Calculated properties

- mawsonite (SnFe2Cu6S8), (100) face, terminated by Cu2S2 over CuFe2S2, from the bulk band edges: HSE06 electron affinity 5.32 eV
- orthorhombic NiGe (Pnma), dilute Fe solute: r²SCAN (remark: it replaces Ni) enthalpy of dissolution per solute atom at saturation 0.33 eV, solute-induced volume change 0.6 Å³ per solute atom, magnetic moment of the solute atom 1.8 μB
- Sr3Ge2B6O16 (P-1, no. 2), (010) face, terminated by Sr over O, from the bulk band edges: HSE06 electron affinity 0.18 eV
- α-Ca(BH4)2 (Fddd), (111) surface, ending in half a plane of H over H: r²SCAN isotropic surface stress f (tensile positive) 0.3 N/m
- BeHg4Se5 (I-4, no. 82), vanadium replacing mercury, optimal growth conditions for forming the defect: r²SCAN+rVV10 with HSE06 band edges (remark: further charges may be stable) defect formation energy E^f for a mid-gap Fermi level 0.48 eV
- SnMg4Se6 (Cc, no. 9), hydrogen in an interstitial position: r²SCAN+rVV10 with HSE06 band edges trap level Et − Ev (+/-) 1.79 eV, trap depth Ec − Et (+/-) 0.89 eV
- Al2BiS4 (P4/nnc, no. 126), bromine replacing sulfur: r²SCAN with HSE06 band edges unpaired-spin count for q = +1 0.00, unpaired-spin count for q = 0 1, unpaired-spin count for q = -1 0.00
- CoErC2 (Amm2, no. 38), (011) face, terminated by a half-occupied layer of Er over Co: r²SCAN work function 2.63 eV
- 4H-AlN, (10-10) face, terminated by AlN over Al2N2, from the bulk band edges: r²SCAN electron affinity 1.55 eV; vs experiment: AlN (phase not stated): electron affinity 1.9 eV (clean surface, approximate)
- L12 Mn3Ge, dilute Ca impurity: r²SCAN (remark: it replaces Mn) enthalpy of dissolution per solute atom at saturation 3.09 eV, solute-induced volume change 23.2 Å³ per solute atom
- parkerite-type Bi2Rh3S2, neutral vacant bismuth site, 4i site at (0.49, 0, 0.22), Bi-rich conditions: r²SCAN formation enthalpy 1.37 eV
- antifluorite Na2S (Fm-3m, no. 225), vacant sulfur site, optimal growth conditions for forming the defect: r²SCAN with HSE06 band edges (remark: further charges may be stable) formation energy in the +2 charge state with the Fermi level at the valence band maximum -3.24 eV, formation energy in the +1 charge state with the Fermi level at the valence band maximum -1.77 eV, formation energy in the 0 charge state with the Fermi level at the valence band maximum 0.81 eV
- cassiterite (SnO2), defect pair of niobium replacing tin and a vacant oxygen site: r²SCAN trap level Et − Ev (3+/+) 1.32 eV
- triclinic Mo2Ag2O7, vacant silver site, Wyckoff position 2i (0.21, 0.21, 0.23), chemical potentials set by the decomposition products: r²SCAN with HSE06 band edges (remark: further charges may be stable) defect formation energy E^f for a mid-gap Fermi level 0.40 eV
- LiSrN (P42/mmc), (100) surface, ending in half a plane of Li2N over Sr2N, from the bulk band edges: HSE06 electron affinity 1.95 eV
- BiYSe3 (P2_1/m, no. 11), zirconium replacing yttrium, optimal growth conditions for forming the defect: r²SCAN+rVV10 with HSE06 band edges defect formation energy E^f for a mid-gap Fermi level 0.13 eV